Calculated properties

We ran one-shot HSE06 on r2SCAN+rVV10 orbitals and geometries on a free-standing (001) slab of polar orthorhombic (Pca21) HfO2 with 6 cation layers (polar axis along c, F⁻ added to the positive face and F substituted for O on the negative face, 2 of each per 26 Å² cell, face polarity as cut) (remark: not checked against measurements) and found that its energy of the crystal that it was cut from relative to the bulk monoclinic (P21/c) phase is 71.9 meV per cation. When the reaction O-[C2H6ClSi]* + Hf(NMe2)4 → O-Hf(NMe2)3* + [C2H6ClSi]NMe2 (Hf(NMe2)4 = tetrakis(dimethylamido)hafnium) at a full inhibitor layer of dichlorodimethylsilane (bound by SiMe2Cl2 + H* → SiC2H6Cl* + HCl; 2.8 per nm²) on amorphous SiO2 with 4.1 OH per nm² (1.45 nm² cell) is calculated with optB88-vdW//r2SCAN+rVV10 (remark: not checked against measurements; one patch of a glass that a learned potential made; the slab has a lower form), the reaction energy (from the separated reactants to the adsorbed products) is 0.26 eV and the reaction energy (from the separated reactants to the separated products) is -0.63 eV. We ran rev-vdW-DF2 on O_ad on acac/Ir(111) with an acac areal density of 3.1 nm⁻² (1.61 nm² cell, acac: acetylacetonate) (remark: this method missed its lab check on clean surfaces; the layer rearranges into a lower form than its reference; the search may have missed a lower arrangement of the layer) and found that its formation energy (against H2O(g) and H2(g)) is 0.58 eV. We ran ωB97M-V//PBE0-D3(BJ) on the gas-phase reaction Co(MeCp)2 + H2O → Co(MeCp)(OH) + MeCpH (remark: not checked against measurements; unsure, as CCSD(T) disagrees; a ground state's spin is unsure) and found that its reaction enthalpy at 298 K is 93.6 kJ/mol, its Gibbs energy of reaction at 298 K and 1 bar is 73 kJ/mol, its Gibbs energy of reaction at 500 K and 1 bar is 59 kJ/mol and its Gibbs energy of reaction at 700 K and 1 bar is 46 kJ/mol. When interstitial N at the Σ3 (112)[1-10] symmetric tilt grain boundary in CsCl-type RuAl (with 2.29 solute atoms per square nanometre) is calculated with r2SCAN + Landauer transport (remark: this method missed its lab check on pure metals' clean boundaries), the specific resistance added to the clean boundary's is 0.288 fΩ m², the specific resistance is 0.943 fΩ m², the mean electron reflection probability is 56.3 % and the Landauer conductance per area is 0.5973 ×10¹⁵ S/m². We ran r2SCAN + dilute-defect thermodynamics with r2SCAN vibrations on Hf on Si's site in HfSi [Pnma] (remark: not checked against measurements) and found that its log10 of the equilibrium concentration per lattice site at 400 °C (stoichiometric crystal) is -37.2, its log10 of the equilibrium concentration per lattice site at 400 °C (0.2 at.% excess Hf) is -9.2 and its log10 of the equilibrium concentration per lattice site at 400 °C (0.2 at.% excess Si) is -58.3. We ran r2SCAN+rVV10//PBE0-D3(BJ) on the gas-phase reaction WO2 → WO + O (remark: not checked against measurements; spin-orbit coupling is treated only roughly; a ground state's spin is unsure) and found that its reaction enthalpy at 298 K is 707.6 kJ/mol. We ran RPBE//rev-vdW-DF2 on an adlayer of SiCl on Si-terminated NiSi2(111) (1.15 nm² cell) (remark: not checked against measurements) and found that its mean formation energy per adsorbate (0.9 per nm², against SiH4(g), HCl(g) and H2(g)) is -0.44 eV, its mean formation energy per adsorbate (3.5 per nm², against SiH4(g), HCl(g) and H2(g)) is -0.75 eV, its mean formation energy per adsorbate (5.2 per nm², against SiH4(g), HCl(g) and H2(g)) is -0.72 eV and its mean formation energy per adsorbate (10.4 per nm², against SiH4(g), HCl(g) and H2(g)) is -0.18 eV. When SiH3* on Ni/Si-terminated NiSi(111) (1.16 nm² surface supercell) is calculated with rev-vdW-DF2, the work function (4.3 per nm²) is 4.55 eV, the mean Bader charge per adsorbate (4.3 per nm²) is 0.01 e, the work function (5.2 per nm²) is 4.67 eV, the mean Bader charge per adsorbate (5.2 per nm²) is 0.06 e, the work function (6.0 per nm²) is 4.52 eV and the mean Bader charge per adsorbate (6.0 per nm²) is 0.01 e. We ran r²SCAN on Au in an interstitial position (Au_i) in silicon (Si) (N↑ − N↓ equivalent to 1 μB at q = 0 and 0 μB at q = -1, higher-lying local minimum at q = 0) (remark: one charge is never the lowest (negative U); this method missed its lab check) and found that its transition level above valence band (0/-1) is 0.72 eV and its transition level below conduction band (0/-1) is 0.06 eV. When an O atom (bonded to 1 In, 1 Ga and 1 Zn at 1.85 to 2.12 Å) in amorphous InGaZnO4 of low density (4.75 g/cm³) (defect-free, quenched sample 4) is calculated with r²SCAN (remark: such values missed their lab check; a learned potential made the glass), the quadrupole coupling C_Q of ¹⁷O is 5.86 MHz and the field-gradient asymmetry η is 0.54. We ran r2SCAN+rVV10 on a free-standing (100) film of 6 cation layers cut from polar orthorhombic (Pca21) Hf0.5Zr0.5O2 (polar axis c, Hf and Zr in alternate planes, with 2 × (O replaced by 2 F) on each face per 26 Å² cell) (remark: not checked against measurements; the k-mesh can miss a band edge) and found that its ionisation energy (polarization's positive face) is 9.46 eV, its ionisation energy (polarization's negative face) is 9.57 eV, its electron affinity (polarization's positive face) is 4.92 eV, its electron affinity (polarization's negative face) is 5.03 eV and its computed band gap (counting any surface states) is 4.54 eV. We ran PBEsol ΔSCF on r2SCAN+rVV10 geometries on an O atom (bonded to C, and to 2 Mo of the surface) of intact adsorbed CoCp(CO)2 on p(2×1)-O/Mo(110) (0.5 ML, threefold hollow) (θ = 0.89 nm⁻²) (remark: its lab check passed, but had no case like this) and found that its core-level O 1s binding energy (from the Fermi level, calibrated to one measured line) is 531.65 eV. We ran DFT-LDA on anatase TiO2 with 4 Al for Ti and 2 O vacancies in 12 formula units (one quasi-random cell, stress-free, space group P1, the ideal anatase cell's axes a ≤ b) (remark: not checked against measurements) and found that its lattice constant a is 3.459 Å, its lattice constant b is 3.766 Å, its lattice constant c is 9.936 Å, its volume per formula unit is 32.09 Å³ and its largest deviation of a cell angle from 90° is 7.3 degrees. When the gas-phase dissociation SiCl3(OSiMe3)⁺ → SiCl2(OSiMe3)⁺ + Cl is calculated with ωB97M-V//ωB97X-D3(BJ) (remark: not checked against measurements), the dissociation energy at 0 K is 2.15 eV. When interstitial O in amorphous In-Ga oxide (In:Ga = 3:1) (at a site where it rests at charge 0 as a peroxide ion, with O bonded to In at 2.09 Å, In at 2.23 Å, and O bonded to In at 2.20 Å, In at 2.22 Å, Fermi level at the conduction band minimum, against ½O2) is calculated with HSE (remark: a learned potential made the glass; not checked against measurements, and a related check on crystals missed; a single hole may be bound too weakly; one site in one model), the formation energy (charge -1) is 0.90 eV.